Computed values

At the r2SCAN+rVV10 level, the etch step (*Cl)2(*O)2AlCl → the surface without it + AlCl3(g) (AlCl3 leaving; once the site has reacted with 3 HCl) on clean (11̄02) face of α-phase Al₂O₃ (lateral cell size: 1.22 nm²) (remark: the saddle covers only part of the step) shows a ZPE correction to the activation barrier of 0.00 eV.
At the ωB97M-V//ωB97X-D3(BJ) level, the gas-phase dissociation Co(CO)(NO)(thf)⁺ → Co(NO)(thf)⁺ + CO (thf: tetrahydrofuran) (remark: not checked against measurements; spin-contaminated; a ground state's spin is unsure) shows a dissociation energy at 0 K of 0.74 eV.
At the binary-encounter-Bethe (BEB) theory on G0W0 levels//ωB97X-D3(BJ) level, gaseous PH2Br (name: bromophosphine) (remark: not checked against measurements) shows a total cross section for ionization by electron impact at 12 eV of 0.517 Å², a total cross section for ionization by electron impact at 15 eV of 1.93 Å², a total cross section for ionization by electron impact at 20 eV of 4.24 Å², a total cross section for ionization by electron impact at 30 eV of 7.08 Å², a total cross section for ionization by electron impact at 50 eV of 8.84 Å² and a total cross section for ionization by electron impact at 70 eV of 8.87 Å².
According to transition-state theory with Eckart tunneling on ωB97M-V//ωB97X-D3(BJ) (ωB97X-V for some structures), the gas-phase abstraction Ru(CH2CHCHCH2)(PhEt) + O → Ru(cyclo[C(CH2CH2)CHCHCHCHCH])(CH2CHCHCH2) + OH (PhEt: ethylbenzene) (remark: not checked against measurements; in ωB97M-V at 300 °C it's limited by collisions, so only an upper bound; overstated, as the saddle lies below the reactants; the pair may be trapped as a complex) has a decadic logarithm of the reaction rate constant in cm³ per molecule per second at 100 °C in the high-pressure limit of -9.2, a decadic logarithm of the reaction rate constant in cm³ per molecule per second at 200 °C in the high-pressure limit of -9.2, a decadic logarithm of the reaction rate constant in cm³ per molecule per second at 300 °C in the high-pressure limit of -9.2 and a decadic logarithm of the reaction rate constant in cm³ per molecule per second at 400 °C in the high-pressure limit of -9.1.
At the r2SCAN with semicore states level, a Ga atom (bonded to 5 O at 1.88 to 1.97 Å) in amorphous Ga-Zn-O with Ga:Zn = 1:1 (sample 8, generated by quenching, no defect introduced) (remark: such values missed their lab check; a learned potential made the glass) shows a ⁷¹Ga QCC (C_Q) of 15.5 MHz.
According to HSE06 on r2SCAN+rVV10 geometries, (B, Ta) co-doped TiO₂ in the α-PbO₂ structure (1 B and 1 Ta on Ti sites per 16 f.u.) (relaxed to zero stress, lowest-energy configuration sampled) (remark: the same calculation in r2SCAN+rVV10 missed its lab check; the rutile cell can't hold a distortion that may lower it; these methods wrongly put other TiO2 phases below rutile; the α-PbO2-type cell's phonons weren't tested) has an energy difference ΔE relative to the rutile structure of 7.7 meV per formula unit.
At the RPBE//rev-vdW-DF2 level, the reaction Ir(acac)(CO)2* → Ir(CH3C(O)CHC(CH2)O)(CO)2* + H* on Ir(100) (acac: acetylacetonate) (remark: this method puts whole depositions too far uphill) shows an energy of reaction with all species adsorbed separately of -0.62 eV.
According to r2SCAN on HSE06 geometries, F on O's site next to Ti on Hf's site in HfZrO4 in Pc (polar orthorhombic phase, Hf and Zr in alternate (001) planes, charge +2, spin 1/2, on the O site with 1 Hf and 2 Zr at a mean 2.11 Å, about C1 symmetry, nucleus: O with 1 Ti at 2.10 Å, 1 Hf at 2.16 Å, 1 O at 2.22 Å and 1 Zr at 2.36 Å, with the most spin) has a ¹⁷O nuclear quadrupole coupling e²Qq/h of -7.60 MHz and a Voronoi spin population of the atom of 0.546 electrons.
According to PBEsol, the band of the O-H stretch of hydrogen-bonded OH bonded to Si (the lower in wavenumber of 2 such; one mode per cell) at the reacting site after the step O-SiMe3* + SiH2(NEt2)2 → O-SiH2(NEt2)* + SiMe3(NEt2) (earlier: SiMe3(NMe2) binds at O-H and loses NMe2 as HNMe2) on α-cristobalite SiO₂(101) slab bearing 4.9 single silanols (≡Si-OH) per square nanometer of surface (slab model with a cell area of 1.6 nm²) (remark: not checked against measurements; the product may have lower forms) has an out-of-plane IR intensity per cell of 890 km/mol.
According to RPBE on r2SCAN+rVV10 geometries, a short-circuited Ru(0001)/wurtzite AlN(0001)/Ru(0001) capacitor (8 cation planes thick, hcp Ru strained to fit the film, abrupt single-domain model, with 2/3 N added for each outermost cation at its top interface, polarized toward the top interface) (remark: not checked against measurements; includes any change in the interface's reconstruction) has a ΔE vs. the stoichiometric interface (ref. N₂, 0 K, uncorrected) of -0.24 eV per N added.
At the ωB97M-V with measured sublimation enthalpies and rev-vdW-DF2's formation energy of the solid level, the deposition of NiSi₂(s) from Ni(CH₂CHCH₂)₂(g) and 4 SiH₄(g), releasing 2 SiH₃CH₂CHCH₂(g) and 5 H₂(g) (remark: this method missed its lab check) shows an enthalpy of reaction at 298 K of -3.33 eV.
According to r2SCAN+rVV10, Ti(OiPr)4 adsorbed on bare TiN(111), ending in Ti (molecular adsorption, coverage 0.68 nm⁻²) (remark: may include a change of the slab's magnetic state; the slab's magnetism is unchecked; the slab's magnetism is probably much exaggerated; at best metastable, as a reacted form is lower in r2SCAN+rVV10) has a largest change in C–H bond distance upon adsorption of 0.042 angstrom.
According to HISS, interstitial H near the interface of Al2O3 on Si(001) (1.0 Å into the amorphous Al2O3 from interface 2, the lower (001) face of Si against Al2O3, bonded to 1 O at charge +1, bonded to 1 Si at charge -1) (remark: one site in one model; one charge is only metastable; the glass itself may hold the carrier; its rebonding leaves an atom further out short of a bond; the same calculation in HSE06 missed its lab check) has an E(+1/0) − E_V, with E_V of Si of 2.39 eV.
According to rev-vdW-DF2, Sb₂Te₃ in R3̄m (tetradymite structure, (0001)[11̄00] shear, other stresses relaxed) has a true stress in shear at 1.4% strain of 0.26 GPa, a true stress in shear at 3.5% strain of 0.52 GPa, a true stress in shear at 4.4% strain of 0.59 GPa, a true stress in shear at 5.2% strain of 0.62 GPa, a true stress in shear at 6.1% strain of 0.61 GPa and a true stress in shear at 7% strain of 0.58 GPa.
According to harmonic transition-state theory on rev-vdW-DF2, Co(CO)₃* → Co(CO)₂* + CO* on Co-precovered, Si-terminated CoSi₂(111) (2.7 Co/nm²) (periodic surface cell of 1.12 square nanometres) (remark: this method missed its lab check on clean surfaces' barriers; the program warned about an electronic state) has a log10 of the reverse rate constant in s⁻¹ at 300 °C, per site at unit coverages of 10.1.
According to RPBE, P substituting for Cu at the coincidence interface of Al-terminated θ-CuAl2(001) with Ti(0001) (one solute atom per 1.08 nm², matched at 3:15 surface cells, rotated by 15°, Ti strained by 0.1% and -3.6%) (remark: not checked against measurements; an idealized interface, with no sites tried inside the Ti; the partner has distorted; the interface was relaxed in a higher electronic state; the solute relaxes over 1 Å off that site) has an impurity segregation energy at the most favourable site with respect to a substitutional lattice site in bulk CuAl₂ (negative = exothermic) of -1.76 eV.
At the HSE06 on r2SCAN geometries level, an O atom (bonded to 1 In, 1 Ga and 2 Zn; 3.70 Å from the defect) at an O vacancy with one H 4.0 Å away (charge -1; as H on metal; the missing O was bonded to 1 In, 1 Ga and 1 Zn; the metals nearest to the vacant site are Ga at 1.4 Å, In at 1.7 Å, Zn at 2.2 Å, Zn at 3.3 Å and In at 3.5 Å) in amorphous InGaZnO4 (remark: such values missed their lab check; a learned potential made the glass; metals trap two of the electrons, and in HSE06 such forms are almost never as stable as charge +1) shows a C_Q (e²qQ/h) of ¹⁷O of -2.42 MHz.
According to r2SCAN on HSE06 geometries, a hydrogen interstitial adjacent to hafnium substituting for yttrium in bixbyite Y₂O₃ (charge +1, spin 1/2, on the Y site with 6 O at a mean 2.28 Å, about C1 symmetry, nucleus: O with 4 Y at 2.24 to 2.32 Å and 1 H at 2.55 Å, 2.55 Å from the atom with the most spin) (remark: this charge is never the stable one; in a test radical the isotropic part was over 25% off the all-electron value) has an a_iso(¹⁷O) of -13.4 MHz and an anisotropic ¹⁷O hyperfine coupling constant b (A∥ = a + 2b) of -8.15 MHz.
At the r2SCAN+rVV10//rev-vdW-DF2 level, H(ads) on Al₃Ti(110) (Al termination, C precoverage 10.7 nm⁻²) (periodic surface cell of 1.4 square nanometres) (remark: the same calculation in rev-vdW-DF2 missed its lab check on clean surfaces; the surface itself rearranges; the layer rearranges into a lower form than its reference; the layer has a lower arrangement that the search missed; may include a further rebuilding of the surface) shows an E_form (ref. H₂(g)) of -0.81 eV and a shift in adsorption energy vs. the clean surface (positive if weaker) of -0.63 eV.
At the ωB97M-V/SMD//B3LYP-D4 level, the wet-etch step in which H₃PO₄ in water breaks the Si-O bond of the SiO₂ cluster model SiF₃-OSiH₃ (explicit solvation by 4 further H2O, 1 mol dm⁻³ etchant, by an associative mechanism) (remark: this method missed its lab check) shows a Gibbs free energy of the reactant complex relative to the separated reactants at 25 °C of 18.2 kJ/mol, a ΔG of TS1 for Si-O bond formation at 25 °C with respect to the separate reactants of 20.0 kJ/mol, a ΔG(INT1, adduct) at 25 °C relative to separated reactants of 4.3 kJ/mol, a free energy of the second transition state (formation of the Si–O bond) relative to the isolated reactants at 25 °C of 33.3 kJ/mol, a second-intermediate free energy referenced to the free reactants (adduct, 25 °C) of 7.5 kJ/mol and a Gibbs free energy of the third intermediate (adduct) relative to the separated reactants at 25 °C of 18.7 kJ/mol.
At the RPBE//rev-vdW-DF2 level, the dissociation of adsorbed MoF₆ into adsorbed MoF₅ and F on I-covered, Si-terminated tetragonal MoSi₂(112) (4.8 I nm⁻²) (periodic surface cell of 1.24 square nanometres) (remark: the surface itself rearranges; the layer rearranges into a higher form than its reference, and a lower one may exist; the clean surface's value is doubtful) shows an E_TS(covered) − E_TS(clean), both relative to the gas phase of 2.17 eV.
According to B3LYP-D4/C-PCM with no outer waters, the [Zr(C₆H₄NO₂)(OH)₃(H₂O)] species in an aqueous medium (distorted octahedral, singlet, ligand bound by 1 carboxyl O and 1 ring N; ligand, in any protonation state: picolinate) has a r(Zr–O_carboxyl) of 2.166 angstrom, a r(Zr–N_ring) of 2.408 angstrom, a shortest Zr–O(hydroxide) distance of 1.992 angstrom, a longest Zr–OH bond length of 2.004 angstrom and a distance between zirconium and the coordinated water oxygen of 2.365 angstrom.
According to r2SCAN+rVV10 on rescaled rev-vdW-DF2 geometries, subsurface chlorine occupying an interstitial position in Rh(111) (Cl: 1.8 at./nm², strongest-binding site 2.15–4.3 Å deep) (remark: the same calculation in rev-vdW-DF2 missed its lab check on pure metals; the slab may have a lower magnetic state; metastable, as a structure with a displaced host atom lies over 1 eV lower) has an absorption energy E_abs of Cl referenced to HCl(g) − 1/2 H₂(g) (negative when exothermic) of 6.28 eV and an energy relative to adsorbed Cl of 7.76 eV.
At the G0W0@ωB97X-D3(BJ)//ωB97X-D3(BJ) level, gaseous GaH3(py) (name: trihydrido(pyridine)gallium) (remark: not checked against measurements) shows a binding energy of occupied level 2 counted down from the HOMO, degenerate levels counted once of 9.9 eV, a binding energy of occupied level 3 counted down from the HOMO, degenerate levels counted once of 10.6 eV, a binding energy of occupied level 4 counted down from the HOMO, degenerate levels counted once of 11.4 eV, a binding energy of occupied level 5 counted down from the HOMO, degenerate levels counted once of 11.6 eV, a binding energy of occupied level 6 counted down from the HOMO, degenerate levels counted once of 14.0 eV and a binding energy of occupied level 7 counted down from the HOMO, degenerate levels counted once of 14.0 eV.
According to ωB97M-V/SMD//B3LYP-D4, the fourth transition state in the aqueous cleavage of the V-O bond of VO(OH)₂-OVO(OH)₂ (a cluster model of V₂O₅) by HF₂⁻ (3 further explicit waters, etchant at 1 mol/L, a path on which the metal first binds the new group; at this point: V-O breaks) has a Wiberg bond order between the central V and the leaving O of 0.13, an IAO charge on the central V atom of 1.51 e and an IAO charge on the leaving O of -0.79 e.
According to rev-vdW-DF2, 6L WSe₂ with layer sequence AbA–BcB–AbA–CaC–BcB–CaC (bottom to top) (stacking listed bottom to top, anions in uppercase) (remark: not checked against measurements; sensitive to the choice of valence shells) has an interplanar spacing across the van der Waals gap between layers 1 and 2 from the bottom of 3.183 angstrom, an interplanar spacing across the van der Waals gap between layers 2 and 3 from the bottom of 3.184 angstrom, an interplanar spacing across the van der Waals gap between layers 3 and 4 from the bottom of 3.185 angstrom, an interplanar spacing across the van der Waals gap between layers 4 and 5 from the bottom of 3.185 angstrom and an interplanar spacing across the van der Waals gap between layers 5 and 6 from the bottom of 3.184 angstrom.
According to r2SCAN+rVV10//rev-vdW-DF2, the ligand-dissociation step Mo(cyclo[CCHCHCHCH])(CO)₂(NO)* ⟶ Mo(CO)₂(NO)* + cyclo[CCHCHCHCH]* at the Mo(321) surface (remark: the same calculation in rev-vdW-DF2 missed its lab check; an adsorbate's ring lies on the surface, and has nearly left its metal) has a forward barrier E_a,fwd, referenced to the adsorbed reactant of 1.37 eV.
According to RPBE, magnesium at the Σ9 (114)[11̄0] symmetric tilt grain boundary in fcc copper (solute concentration at the boundary of 1 atom/1.08 nm²) (remark: only its sign in r2SCAN was checked against measurements) has a Rice-Wang strengthening energy per solute atom (positive = strengthening, negative = embrittling), solute left at its as-cleaved site of -0.01 eV.
At the r²SCAN level, the Ti-B pair (Ti on Ru's site and interstitial B) in Ru in P63/mmc (96-site supercell, 3.31 Å apart, sharing 3 host neighbours, B beside 6 Ru) shows a shortest B-Ru interatomic distance of 2.01 angstrom.
At the r2SCAN ΔSCF on r2SCAN+rVV10 geometries level, an S atom (bonded to 3 O and C) of intact adsorbed MeSO3H on bare Co(0001) (coverage 1.19 per nm²) (remark: not checked against measurements; at best metastable, as a reacted form is lower) shows a core-level S 2p3/2 binding-energy shift (relative to S bonded to 3 O and C in gaseous MeSO3H, after adding the adsorbate-free surface's work function) of -1.37 eV, an initial-state part of the S 2p3/2 shift (relative to S bonded to 3 O and C in gaseous MeSO3H, after adding the adsorbate-free surface's work function) of 0.83 eV and a final-state (screening) part of the S 2p3/2 shift (relative to S bonded to 3 O and C in gaseous MeSO3H, after adding the adsorbate-free surface's work function) of -2.20 eV.
At the r2SCAN ΔSCF level, a Ga atom (neighbours O at 1.87, 1.89, 1.95 and 2.12 Å; H at 1.73 Å; nearest metal Zn at 2.69 Å; 1.73 Å from the defect) at an O vacancy holding one H (charge +1; as H on metal; the missing O was bonded to 2 Ga and 1 Zn; nearest metals Zn at 1.9 Å, Ga at 2.0 Å, Ga at 2.4 Å, Zn at 3.2 Å and Ga at 3.3 Å) in amorphous Ga-Zn oxide (Ga:Zn = 1:2) (remark: not checked against measurements; a learned potential made the glass; without the cell's charged background, about 0.2 eV higher per unit of positive charge) shows a Ga 2p BE shift vs. mean Ga BE of the defect-free film of 0.43 eV.
At the LAK on r2SCAN geometries level, a Ga atom (bonded to 4 O and 1 H; to 4 O without the defect; 1.86 Å from the defect) at interstitial H (charge -1; as H on metal; nearest metals Zn at 1.6 Å, Ga at 1.9 Å, Ga at 3.0 Å, Ga at 3.1 Å and Ga at 3.2 Å) in amorphous In-Ga-Zn-O (In:Ga:Zn = 1:2:1) (remark: such values missed their lab check; a learned potential made the glass; usually not the lowest form at this charge) shows a ⁷¹Ga QCC (C_Q) of 17.2 MHz.